compound & case & theory & remark & result \\
\hline
interstitial O at the interfaces of SiO$_{2}$ on both polar surfaces of GaN & 0.8 Å into the amorphous SiO2 from interface 1, the Ga face, (0001), of GaN against SiO2, bonded to 2 Ga + 1 Si at charge +1, bonded to 1 Ga + 1 Si at charge -2 & r²SCAN & one site in one model; a metastable level in HSE06; the defect moves or rebonds away from this site; the same calculation in HSE06 missed its lab check & 0/-1 CTL relative to the GaN VBM 1.40 eV; -1/-2 CTL relative to the GaN VBM 1.32 eV \\
near-interface V_Ga at Al$_{2}$SiO$_{5}$/GaN(0001) & 4.1 Å into the GaN from interface 2, the N face, (000-1), of GaN against Al2SiO5, at a site bonded to 4 N & HISS & one site in one model; the defect moves or rebonds away from this site; includes a wider rearrangement of the stack; not converged with the cell's size; an unsure charge correction; the same calculation in HSE06 missed its lab check & +4/+3 CTL relative to the GaN VBM 1.11 eV \\
V_N with F added near the fully strained Al$_{0.25}$Ga$_{0.75}$N/GaN(0001) interface & 1.6 Å into the Al0.25Ga0.75N from interface 2, the N face, (000-1), of GaN against Al0.25Ga0.75N & r²SCAN & one site in one model; the same calculation in HSE06 missed its lab check & +2/0 CTL relative to the GaN VBM 1.96 eV \\
near-interface Ga vacancy in a pseudomorphic Al$_{0.5}$Ga$_{0.5}$N/GaN(0001) heterostructure & 1.0 Å into the GaN from interface 1, the Ga face, (0001), of GaN against Al0.5Ga0.5N, at a site bonded to 4 N & r²SCAN & one site in one model; a metastable level in HSE06; the defect moves or rebonds away from this site; includes a wider rearrangement of the stack; the same calculation in HSE06 missed its lab check & +3/+2 CTL relative to the GaN VBM 0.34 eV \\
V_N–F complex near the Si$_{3}$N$_{4}$/polar GaN interface & 1.2 Å into the amorphous Si3N4 from interface 1, the Ga face, (0001), of GaN against Si3N4 & HSE & one site in one model; this method missed its lab check & +2/0 CTL relative to the GaN VBM 2.31 eV \\